First-principles data

formula & system & theory & remark & decadic logarithm of the uptake rate ratio r(W(110))/r(SiO$_{2}$) at 150 °C & decadic logarithm of the uptake rate ratio r(W(110))/r(SiO$_{2}$) at 250 °C & decadic logarithm of the uptake rate ratio r(W(110))/r(SiO$_{2}$) at 350 °C \\
\hline
clean W(110) vs. amorphous SiO$_{2}$ with 4.1 OH/nm² & initial uptake of (diisopropylamino)silane with no inhibitor, precursor pressure of 10 Pa & transition-state theory on optB88-vdW//r2SCAN+rVV10 (no better than guessing on published processes) & r2SCAN+rVV10 missed its lab check on sticking probabilities; first steps on ideal surfaces, not a film's selectivity; one patch of a glass that a learned potential made; the reference surface relaxed to a lower form; the slab has a lower form; this approach missed its lab check on selectivity; uptake on W(110) may be too high & 0.0 & 0.0 & 0.1 \\